First-principles data

La2Sn5 (P2/m), K substituting for La (12-fold site), 1 in 8 by PET-OMAD-S (machine-learned potential) → energy of substitution 2.0 eV
Y$_3$AlN (Pm$\bar{3}$m), Sn atom occupying an Al lattice site (Sn$_{Al}$), 1 in every 8 substituted by r²SCAN+SOC → energy of substitution -0.9 eV
TaIrSi (Pnma), Ti atom occupying a Ta lattice site (Ti$_{Ta}$), 1 in every 8 substituted by PET-MAD-S 1.6 (machine-learned potential) → energy of substitution -0.7 eV
ordered In$_{0.25}$Al$_{0.75}$P$_{0.5}$As$_{0.5}$ (P3m1), Se atom occupying a P lattice site (Se$_{P}$) (next to 1 Al and 3 In), 1 in every 18 substituted by DFT (PBEsol) → energy of substitution 0.4 eV
Cu2MoSe4 (I-42m), V substituting for Mo, 1 in 5 by SevenNet-0 (machine-learned potential) (remark: doubtful: it includes the strain energy of another functional's geometry) → energy of substitution -0.7 eV
CsPbBr$_3$ (Cmcm), Se atom occupying a Br lattice site (Se$_{Br}$) (4-fold site), 1 in every 18 substituted by r²SCAN-L (remark: doubtful: it includes the strain energy of another functional's geometry) → energy of substitution 2.4 eV
Bi$_3$Se$_4$ (R$\bar{3}$m), Ti atom occupying a Bi lattice site (Ti$_{Bi}$) (site 1 of 2), 1 in every 12 substituted by optB88-vdW (remark: doubtful: it includes the strain energy of another functional's geometry) → energy of substitution -0.7 eV
HfGe4SiN8 (R3m), O substituting for N (next to 1 Si), 1 in 32 by DFT (PBEsol) → energy of substitution -2.2 eV
Ta2W3TiC6 (P4mm), N substituting for C (next to 4 Ta and 2 W), 1 in 24 by PET-MAD-S 1.6 (machine-learned potential) → energy of substitution -0.7 eV
CdZn$_5$Se$_3$Te$_3$ (Cm), Li atom occupying a Zn lattice site (Li$_{Zn}$) (site 3 of 5), 1 in every 15 substituted by HSE06 hybrid DFT (remark: doubtful: it includes the strain energy of another functional's geometry) → energy of substitution 0.3 eV
YGeS (I4/mmm), Bi atom occupying a Ge lattice site (Bi$_{Ge}$), 1 in every 10 substituted by DFT (PBEsol) (remark: doubtful) → energy of substitution 0.0 eV
rhombohedral Zn₂KBO₃Br₂ (R32, No. 155), Cd_Zn center, 1 out of 14 by r²SCAN+D3(BJ)-ATM → energy of substitution 0.8 eV
Ag4GeSb3Te8 (R-3m), P substituting for Te (next to 3 Ag and 3 Sb), 1 in 16 by PET-OMat-S (machine-learned potential) → energy of substitution 0.7 eV
rock-salt ScN (Fm-3m), Ti substituting for Sc, 1 in 16 by SevenNet-l3i5 (machine-learned potential) → energy of substitution 0.3 eV
GeSe2 (Fdd2), W substituting for Ge (site 1 of 2), 1 in 12 by DFT (PBEsol) → energy of substitution 1.2 eV
ScPd5Te (P4/mmm), S substituting for Te, 1 in 4 by MS-PBEl (remark: doubtful: it includes the strain energy of another functional's geometry) → energy of substitution 0.8 eV